Simulation summary

Hf6InSb2 in P-62m by r2SCAN -> interband ε2 (3 eV) 11, interband ε2 (5 eV) 9.2